{"compound": "SnF4(001)", "system": "reaction SnH2* + F* + H2(g) → SnH3* + HF(g) at a top Sn atom (originally bonded to 6 F), 1.65 nm² cell", "method": "HSE06-D3(BJ)//r²SCAN+rVV10", "remark": "not checked against measurements; a state may be metastable", "reaction energy of the ligand's uptake [eV]": 1.00}
{"compound": "(-111)-oriented HfF4 surface", "system": "reaction Hf(CH3)2* + F* + Al(CH3)3(g) → Hf(CH3)3* + AlF(CH3)2(g) at a top Hf atom (originally bonded to 6 F), periodic surface cell, 1.78 nm² in area", "method": "HSE06-D3(BJ)//r²SCAN+rVV10", "remark": "not checked against measurements", "reaction energy of the ligand's uptake [eV]": 0.92}
{"compound": "a-HfOF2", "system": "reaction Hf(C2H5)3* + F* + C2H6(g) → Hf(C2H5)4* + HF(g) at a top Hf atom (originally bonded to 6 F), periodic surface cell, 1.39 nm² in area", "method": "rev-vdW-DF2//r²SCAN+rVV10", "remark": "not checked against measurements; one site of one small amorphous model", "reaction energy of the ligand's uptake [eV]": 3.06}
{"compound": "fluorinated α-Al2O3(0001) with 15.3 F/nm²", "system": "reaction Al(acnac)2* + F* + Hacnac(g) → Al(acnac)3* + HF(g) (acnac = 4-iminopent-2-en-2-olate) at a top Al atom (originally bonded to 3 O and 3 F), periodic surface cell, 1.37 nm² in area", "method": "rev-vdW-DF2//r²SCAN+rVV10", "remark": "not checked against measurements; a state may be metastable; crowded by its periodic images", "reaction energy of the ligand's uptake [eV]": 0.91}
{"compound": "amorphous ZrF4", "system": "reaction ZrH3* + F* + SiH4(g) → ZrH4* + SiH3F(g) at a top Zr atom (originally bonded to 6 F), 1.39 nm² cell", "method": "ωB97M-V//r²SCAN+rVV10", "remark": "not checked against measurements; one site of one small amorphous model", "reaction energy of the ligand's uptake [eV]": 0.95}
{"compound": "fluorinated monoclinic ZrO2(-111), with 18.0 F per nm²", "system": "reaction ZrI3* + F* + HI(g) → ZrI4* + HF(g) at a top Zr atom (originally bonded to 6 F; already out on the surface, 6.4 Å from its lattice site), in a rebuilt form of the surface, 1.33 nm² cell", "method": "r²SCAN+rVV10", "remark": "not checked against measurements; a state may be metastable; includes a rearrangement of the surface; the surface has many rebuilt forms, and lower ones may exist; the surface is metastable, as it has a lower form", "reaction energy of the ligand's uptake [eV]": 0.54}
{"compound": "GaF3(01-12) with one added GaF3 unit", "system": "reaction Ga(OCH3)* + F* + Si(CH3)3(OCH3)(g) → Ga(OCH3)2* + SiF(CH3)3(g) at the added Ga atom (originally bonded to 6 F), 2.01 nm² cell", "method": "RPBE//r²SCAN+rVV10", "remark": "not checked against measurements; a state may be metastable", "reaction energy of the ligand's uptake [eV]": -0.51}
{"compound": "fluorinated anatase TiO2(101), with 10.3 F per nm²", "system": "reaction Ti(HCOO)* + F* + HCOOH(g) → Ti(HCOO)2* + HF(g) at a top Ti atom (originally bonded to 4 O and 2 F), periodic surface cell, 1.16 nm² in area", "method": "ωB97M-V//r²SCAN+rVV10", "remark": "not checked against measurements", "reaction energy of the ligand's uptake [eV]": 0.35}